Calculated properties

When the (104) surface of LiLa$_{2}$CuO$_{2}$Se$_{2}$ (#129) is calculated with DFT-r2SCAN, the ionization energy is 3.48 eV.